Crystal; Method; ZT at optimal n-type doping (T = 300 K, calculated κ_L)
pyrite-type CdSe₂; derived from AMSET without the carriers' screening of phonons (r2SCAN's bands fitted to HSE06's, with spin-orbit coupling), and from the phonons' Boltzmann equation (r2SCAN); 0.2009